| Crystal | Symmetry | Method | Result |
|---|---|---|---|
| Zr6CoPt2 | Amm2 | r2SCAN | states at the Fermi level per eV per atom of its element (Zr 4d) 0.95; states at the Fermi level per eV per atom of its element (Co 3d) 0.46; states at the Fermi level per eV per atom of its element (Pt 5d) 0.21 |
| Cs2Li2PbBr6 | C2/m | r²SCAN+rVV10 | electron mass (at 9° from the normal to the ab plane) 0.52 m_e; electron mass (along b) 0.73 m_e; electron mass (at 9° from a) 1.4 m_e |